First-principles data

compound & space group & system & theory & remark & result \\
\hline
Mg2AgInS4 & Fmm2 & - & GW (G0W0 from r2SCAN) & - & optical absorption threshold at 10 per micron 4.167 eV; reflectance at 589 nm 14.35 %; refractive index at 589 nm 2.219; extinction coefficient k at 589 nm 0.000; refractive index at 193 nm 2.360; extinction coefficient k at 193 nm 1.099 \\
Zn2MgCdS3Se & Pm & - & DFT-r2SCAN & - & transverse sound velocity v_t of the polycrystalline aggregate 2.452 km/s; θ_D^el 290.5 K \\
Pd2AuBi(110) slab & Fm-3m & 4.6-Å-thick slab & DFT-PBEsol & - & surface formation energy 0.9 J m⁻² \\
W3MoSe3Te5 & Cm & - & rVV10 & - & calculated maximum bandgap in the neighbourhood of the Fermi energy 0.707 eV; calculated HOMO-LUMO gap 0.707 eV \\
TaMn4Rh & F-43m & Ti dopant on a Mn site, 1 out of 16 & DFT-HSE06 & doubtful: the cells may differ in a second way, such as a distortion that only some of them made, so their differences needn't come from the stated change & substitution energy -2.8 eV \\
MgScZrIr & F-43m & Ti dopant on a Sc site, 25% Ti substitution & DFT-HSE06 & - & calculated HOMO-LUMO gap 0.000 eV \\
EuRhAl4Si2 & P4/mmm & Pd dopant on a Rh site, 1 out of 4 & DFT-HSE06 & doubtful: it includes the strain energy of another functional's geometry & substitution energy 0.8 eV \\
KGeF2Cl(010) slab & P21/m & 8.8-Å-thick slab & HISS & - & calculated energy band gap 5.2 eV \\
Au2Pd3Sn2(001) slab & C2/m & 13.0-Å-thick slab & SOGGA & - & average DOS within approximately ±0.2 eV of the Fermi level 0.391 states/eV per atom \\
Ru2Al3 & I4/mmm & Pb dopant on a Ru site, 1 out of 18 & DFT-r2SCAN & - & substitution energy 3.7 eV \\
Mg5Rh4Ga2 & P-1 & (001) surface, 7.5 Å film & DFT-HSE06 & - & calculated energy band gap 0.0 eV \\
CoPt2Ni & R-3m & - & EAM (force field) & - & single-crystal elastic constant C44 57.26 GPa; Voigt-Reuss-Hill Poisson ratio ν_VRH 0.371; aggregate compressional wave velocity V_P 4.304 km/s; transverse sound velocity v_t of the polycrystalline aggregate 1.948 km/s; θ_D^el 279.7 K \\
ZnSiO3 & Ibam & Sb dopant on a Si site, 1 out of 12 & DFT-PBEsol & - & lattice parameter a 9.322 Å; unit-cell parameter b 10.77 Å; cell length c 5.594 Å; average nearest-neighbor distance at the 4-coordinate dopant site 1.966 Å; volume change per atom 0.247 % \\
BaSrCa2Te8 & P422 & - & PET-MAD-S 1.6 (machine-learned potential) & - & bulk elastic modulus 35 GPa \\
Ga4Ge4TeS3 & Pm & - & r2SCAN+D3(BJ) & - & formation energy from the elements -0.4 eV atom⁻¹ \\
Sr4Pb4SiGe3 & Pm & - & DFT-r2SCAN & - & formation energy from the elements -0.4 eV atom⁻¹ \\